Computed values

With vdW-DF2, we obtain for Sn4Ge5Si5 [R3m] (+2% biaxial strain in the (0001) plane, other dimensions held) an energy difference ΔE with respect to the unstrained lattice of 7.202 meV per atom and a half-trace of the in-plane stress tensor (compression negative) of 2.040 GPa.
With MACE-MPA-0 (machine-learned potential), we obtain for Sc3Mn2IrSnGe2 [Amm2] (+4.5% uniaxial strain along [010]) an energy difference ΔE with respect to the unstrained lattice of 8.765 meV per atom and a tension-positive uniaxial stress of 3.546 GPa.
Calculations on TaNb3As2P2 [C2] (+4.5% biaxial strain in the (001) plane) with PET-OMat-S (machine-learned potential) yield an energy difference ΔE with respect to the unstrained lattice of 72.69 meV per atom and a half-trace of the in-plane stress tensor (compression negative) of 13.78 GPa.
Calculations on BaScRhO6 [P-31c] (-3% biaxial strain in the (0001) plane, other dimensions held) with PET-OMat-S (machine-learned potential) yield an energy difference ΔE with respect to the unstrained lattice of 20.10 meV per atom and a half-trace of the in-plane stress tensor (compression negative) of -7.162 GPa.
Calculations on Ag4CuCl5 [R3m] (+2.4% biaxial strain in the (0001) plane) with DFT-PBEsol yield an energy difference ΔE with respect to the unstrained lattice of 1.507 meV per atom and a half-trace of the in-plane stress tensor (compression negative) of 0.499 GPa.
With DFT (LDA), we obtain for the potassium aluminum oxide KAlO2 [Pbca] (+1.6% biaxial strain in the (001) plane) an energy difference ΔE with respect to the unstrained lattice of 2.256 meV per atom and a half-trace of the in-plane stress tensor (compression negative) of 1.666 GPa.
Calculations on ordered Ir2Si0.5Ge0.5 [Pmn2_1] (+5.4% shear strain between [100] and [001]) with PET-MAD-S 1.6 (machine-learned potential) yield an energy difference ΔE with respect to the unstrained lattice of 13.70 meV per atom and a shear stress τ of 5.778 GPa.
With PET-MAD-S 1.6 (machine-learned potential), we obtain for B1 PbS (+1% biaxial strain in the (110) plane, other dimensions held) an energy difference ΔE with respect to the unstrained lattice of 2.184 meV per atom and a half-trace of the in-plane stress tensor (compression negative) of 1.260 GPa.
Calculations on CoNi5 intermetallic [P-62m] (-1% biaxial strain in the (0001) plane) with EAM (force field) yield an energy difference ΔE with respect to the unstrained lattice of 2.750 meV per atom and a half-trace of the in-plane stress tensor (compression negative) of -4.091 GPa.
With PET-OMAD-S (machine-learned potential), we obtain for MoSi2-type Ti2Pd (+1.5% shear strain between [100] and [001]) an energy difference ΔE with respect to the unstrained lattice of 0.964 meV per atom and a shear stress τ of 1.306 GPa.
With EAM (force field), we obtain for Ti6MoFe intermetallic [I4/mmm] (+0.75% uniaxial strain along [001]) an energy difference ΔE with respect to the unstrained lattice of 0.082 meV per atom and a tension-positive uniaxial stress of 0.198 GPa.
Calculations on Ni7Sn [P-6m2] (-3.6% biaxial strain in the (0001) plane) with SevenNet-0 (machine-learned potential) yield an energy difference ΔE with respect to the unstrained lattice of 37.48 meV per atom and a half-trace of the in-plane stress tensor (compression negative) of -15.62 GPa.
With PET-OMat-S (machine-learned potential), we obtain for the hafnium tantalum niobium oxide Hf9Ta2NbO3 [P-3m1] (-0.75% uniaxial strain along [0001]) an energy difference ΔE with respect to the unstrained lattice of 0.740 meV per atom and a tension-positive uniaxial stress of -1.739 GPa.
Calculations on the cerium nickel phosphide CeNi2P2 [I4/mmm] (-1.6% biaxial strain in the (100) plane) with PET-OMat-S (machine-learned potential) yield an energy difference ΔE with respect to the unstrained lattice of 6.307 meV per atom and a half-trace of the in-plane stress tensor (compression negative) of -4.330 GPa.
Calculations on ordered PtSe0.125S0.875 [P1] (-1.6% uniaxial strain along [010]) with CHGNet 0.3.0 (machine-learned potential) yield an energy difference ΔE with respect to the unstrained lattice of 0.628 meV per atom and a tension-positive uniaxial stress of -0.711 GPa.
Calculations on Co4PtAl5 [P4/mmm] (+1.6% biaxial strain in the (001) plane) with SevenNet-l3i5 (machine-learned potential) yield an energy difference ΔE with respect to the unstrained lattice of 3.445 meV per atom and a half-trace of the in-plane stress tensor (compression negative) of 2.877 GPa.
With PET-MAD-S 1.6 (machine-learned potential), we obtain for the barium lanthanum tantalum oxide Ba2LaTaO6 [P2_1/c] (+2.4% biaxial strain in the (010) plane, other dimensions held) an energy difference ΔE with respect to the unstrained lattice of 16.12 meV per atom and a half-trace of the in-plane stress tensor (compression negative) of 6.263 GPa.
With BEEF-vdW, we obtain for TiGeSe [P4/nmm] (-0.5% uniaxial strain along [100]) an energy difference ΔE with respect to the unstrained lattice of 0.242 meV per atom and a tension-positive uniaxial stress of -0.823 GPa.
Calculations on the lead ruthenium tantalum oxide Pb2RuTaO6 [P4/mmm] (-1% biaxial strain in the (110) plane) with PET-OMat-S (machine-learned potential) yield an energy difference ΔE with respect to the unstrained lattice of 2.240 meV per atom and a half-trace of the in-plane stress tensor (compression negative) of -2.710 GPa.
With EAM (force field), we obtain for Pt2Cu3Al5 intermetallic [P4/mmm] (+3.6% uniaxial strain along [110]) (remark: doubtful: it relaxed to a cell whose proportions differ from the given one's by over 8%) an energy difference ΔE with respect to the unstrained lattice of 6.421 meV per atom and a tension-positive uniaxial stress of 4.069 GPa.
With PET-OMAD-S (machine-learned potential), we obtain for 15R-SiC [R3m] (-0.8% uniaxial strain along [1-100]) an energy difference ΔE with respect to the unstrained lattice of 0.883 meV per atom and a tension-positive uniaxial stress of -3.484 GPa.
With DFT (r2SCAN), we obtain for the palladium platinum copper oxide PdPtCu2O4 [P2/m] (-2% uniaxial strain along [001]) (remark: doubtful) an energy difference ΔE with respect to the unstrained lattice of 3.561 meV per atom.
With hybrid DFT (HSE06), we obtain for chalcopyrite CdSnAs2 (+3% biaxial strain in the (001) plane, other dimensions held) an energy difference ΔE with respect to the unstrained lattice of 17.02 meV per atom and a half-trace of the in-plane stress tensor (compression negative) of 2.983 GPa.
Calculations on the barium indium oxide Ba2In2O5 [Ima2] (+2% uniaxial strain along [010], other dimensions held) with DFT (r2SCAN) yield an energy difference ΔE with respect to the unstrained lattice of 2.770 meV per atom and a tension-positive uniaxial stress of 2.959 GPa.